DFT results

Task: estimate the DFT-LDA result for an IrO$_{2}$(100) slab (#136) (9.0 Å thick film) (remark: doubtful: the cells may differ in a second way, such as a distortion that only some of them made, so their differences needn't come from the stated change).
Answer: DOS within ~0.2 eV of E$_{F}$ 0.716 states/eV per atom

Task: estimate the DFT (PBEsol) result for the (001) surface of rock-salt YS (Fm-3m) (8.2 Å film).
Answer: DOS within ~0.2 eV of E$_{F}$ 0.334 states/eV per atom

Task: estimate the DFT-LDA result for an AgF(10$\bar{1}$0) slab (#194) (13.2 Å thick film).
Answer: DOS within ~0.2 eV of E$_{F}$ 0.205 states/eV per atom

Task: estimate the optB88-vdW result for a TaAu$_{5}$(10$\bar{1}$0) slab (#189) (17.1 Å thick film).
Answer: DOS within ~0.2 eV of E$_{F}$ 0.530 states/eV per atom

Q: What does DFT (PBEsol) give for a PtBiSe(001) slab (#198) (9.7 Å thick film)?
A: The DOS within ~0.2 eV of E$_{F}$ is 0.401 states/eV per atom.

Task: estimate the r2SCAN meta-GGA result for a (100) film of Co2PtSi2 (about 13 Å thick (on the ordered crystal's own axes), with Ni for the outermost Co).
Answer: DOS within ~0.2 eV of E$_{F}$ 0.616 states/eV per atom

Task: estimate the r2SCAN meta-GGA result for an Y$_{8}$IrZn$_{2}$(110) slab (#12) (4.8 Å thick film).
Answer: DOS within ~0.2 eV of E$_{F}$ 1.064 states/eV per atom

Task: estimate the HSE06 hybrid DFT result for SrPtCuAs$_{2}$ (#129).
Answer: DOS within ~0.2 eV of E$_{F}$ 0.213 states/eV per atom

Q: What does HSE12s give for the (10-10) surface of ZrTaAlC (P63mc) (5.5 Å film)?
A: The DOS within ~0.2 eV of E$_{F}$ is 0.480 states/eV per atom.

Q: What does DFT-LDA give for a sheet of TaNi2Te3 (P21/m) (2 layers)?
A: The DOS within ~0.2 eV of E$_{F}$ is 0.506 states/eV per atom.

Task: estimate the r²SCAN+rVV10 result for L21 MgNi$_{2}$Sb.
Answer: DOS within ~0.2 eV of E$_{F}$ 0.398 states/eV per atom and avg. Fermi velocity v$_{F}$ 6.641 10⁵ m/s

Q: What does LDA (VWN) give for a Zr$_{2}$NbIn(110) slab (#123) (5.0 Å thick film)?
A: The DOS within ~0.2 eV of E$_{F}$ is 1.261 states/eV per atom.

Q: What does rVV10 give for a sheet of TaSn$_{2}$SSe$_{5}$ (#8) (2L)?
A: The DOS within ~0.2 eV of E$_{F}$ is 0.221 states/eV per atom.

Task: estimate the HSE06 hybrid DFT result for the (10-10) surface of W2Co3Ni3 (R32) (5.8 Å film).
Answer: DOS within ~0.2 eV of E$_{F}$ 0.346 states/eV per atom, near-E$_{F}$ spin polarization 29.98 % and maximum atom-resolved spin moment 2.115 Bohr magnetons

Q: What does r2SCAN meta-GGA give for a Ti$_{3}$PN(110) slab (#63) (12.1 Å thick film)?
A: The DOS within ~0.2 eV of E$_{F}$ is 0.614 states/eV per atom.

Task: estimate the OFR2 result for a Nb$_{2}$In$_{5}$(100) slab (#127) (15.0 Å thick film).
Answer: DOS within ~0.2 eV of E$_{F}$ 0.672 states/eV per atom